DFT results

TlHfS₂Cl (#11), -1.5% uniaxial strain along [010] by PBEsol -> energy relative to the unstrained cell 1.555 meV/atom, uniaxial stress, positive in tension -1.306 GPa
AgIr₇ (#123), -0.5% biaxial strain in the (110) plane by PET-OMat-S (machine-learned potential) -> energy relative to the unstrained cell 1.046 meV/atom, mean in-plane stress, positive in tension -2.281 GPa
Cd₂SSe (#115), +1.5% biaxial strain in the (110) plane by Stillinger-Weber (force field) -> energy relative to the unstrained cell 3.761 meV/atom, mean in-plane stress, positive in tension 1.501 GPa
SnSiO₄ (#82), -1.2% uniaxial strain along [100] by PET-OMat-S (machine-learned potential) -> energy relative to the unstrained cell 0.291 meV/atom, uniaxial stress, positive in tension -0.430 GPa
full-Heusler MnCo₂Al, -0.8% biaxial strain in the (001) plane by HSE12s (remark: doubtful) -> energy relative to the unstrained cell 0.978 meV/atom, mean in-plane stress, positive in tension -1.110 GPa
ilmenite-type MgTiO₃, +2% biaxial strain in the (11-20) plane by LDA -> energy relative to the unstrained cell 7.634 meV/atom, mean in-plane stress, positive in tension 5.995 GPa
Mg₃Zn₂Se₅ (#119), +3% uniaxial strain along [110] by MACE-MPA-0 (machine-learned potential) -> energy relative to the unstrained cell 2.504 meV/atom, uniaxial stress, positive in tension 1.097 GPa
GaAl₃N₄ (#160), -1% biaxial strain in the (0001) plane by PBEsol -> energy relative to the unstrained cell 3.337 meV/atom, mean in-plane stress, positive in tension -4.967 GPa
MgCd₃S₂Se₂ (#160), -2% biaxial strain in the (0001) plane by PET-OMat-S (machine-learned potential) -> energy relative to the unstrained cell 6.578 meV/atom, mean in-plane stress, positive in tension -2.495 GPa
Zn₂GeSiN₄ (#82), -1% biaxial strain in the (001) plane by PET-MAD-S 1.6 (machine-learned potential) -> energy relative to the unstrained cell 1.760 meV/atom, mean in-plane stress, positive in tension -2.653 GPa
Ca₄MgTe₅ (#71), -1% biaxial strain in the (001) plane by PET-OMat-S (machine-learned potential) -> energy relative to the unstrained cell 1.535 meV/atom, mean in-plane stress, positive in tension -0.787 GPa
AgCNS (#58), -1.5% biaxial strain in the (001) plane by PBEsol -> energy relative to the unstrained cell 0.769 meV/atom, mean in-plane stress, positive in tension -0.422 GPa